## amorphous indium-zinc oxide (1:1 In:Zn), O atom (neighbours Zn at 1.97 Å (which has 4 O), Zn at 1.99 Å (5 O), In at 2.21 Å (6 O), In at 2.29 Å (6 O); 2.65 Å from the defect) at interstitial H (charge 0; as H on metal; nearest metals Zn at 1.8 Å, Zn at 1.8 Å, Zn at 2.9 Å, Zn at 3.1 Å and In at 3.6 Å)
HSE06 on r²SCAN geometries results
remark: a learned potential made the glass; this form is never the stable one in HSE06
net s spin on the atom (in its PAW sphere): 0.002 electrons
net p spin on the atom (in its PAW sphere): 0.063 electrons

## polar orthorhombic (Pca21) Hf0.5Zr0.5O2 with Al on 6.25% of the cation sites, compensating vacancies on 1.56% of the O sites and uncompensated vacancies on 1.56% of the O sites, stress-free, one quasi-random Hf15Zr15Al2O62 cell, lowest unconstrained path found for polarization reversal in 32 formula units
r2SCAN results
remark: not checked against measurements; the saddle is unconfirmed; a path that begins at a vacancy wasn't tried
switching barrier: 65.9 meV per formula unit

## Si-terminated fluorite NiSi2(111) / one sheet of graphene / Si-terminated fluorite NiSi2(111) junction, listed from the bottom up, matched at 3:7:3 surface cells, strained by up to 0.7%, each crystal's close-packed rows turned from the last one's by 11° then 11°, the two leads aligned, taking the sheet's zigzag rows
LAK + Landauer transport results
remark: the same calculation in r2SCAN missed its lab check on sharp joins of pure metals; an idealized interface; tunneling, so only an order of magnitude
specific resistance: 298 fΩ m²
mean electron reflection probability: 99.4 %
Landauer conductance per area: 0.003333 ×10¹⁵ S/m²

## strontium–molybdenum neutral-atom pair in isolation, different orbitals for different spins, lowest state found
scalar-relativistic LDA results
remark: unlike r2SCAN's
net number of unpaired spins (0.3 Å apart): 2
net number of unpaired spins (1.4 Å apart): 2
net number of unpaired spins (1.5 Å apart): 2
net number of unpaired spins (1.6 Å apart): 2
net number of unpaired spins (1.8 Å apart): 2

## indium gallium zinc oxide [R3m, No. 160], Si-for-In substitution
DD-RSH-CAM + a hydrogenic model with r²SCAN's band mass results
remark: the host's gap may be too wide; this method missed its lab check
transition level above valence band (+1/0): 4.44 eV
transition level below conduction band (+1/0): 0.03 eV

## a-Al2O3/β-Ga2O3(-201), O atom (bonded to 3 Al at 1.78 to 1.99 Å; 1.0 Å into the amorphous Al2O3 from the interface) in a stack
HSE06 results
remark: one small model of the interface; the glass has partly ordered
intrinsic-atomic-orbital (IAO) charge of O (ground state): -0.88 e

## gas-phase dissociation Si(NH3)⁻ (in loosely held pieces) → Si⁻ + NH3
ωB97M-V//ωB97X-D3(BJ) results
remark: not checked against measurements
dissociation energy at 0 K: 0.19 eV

## all-amorphous ZrO2-on-Al2O3 stack, O atom (bonded to 4 Zr at 2.12 to 2.29 Å; 4.4 Å into the amorphous ZrO2 from the interface) in a stack
r²SCAN ΔSCF on HSE06 geometries results
remark: atoms' shifts narrowly missed their lab check; one small model of the interface
core-level O 1s binding-energy shift (relative to the mean line inside the amorphous ZrO2): 0.26 eV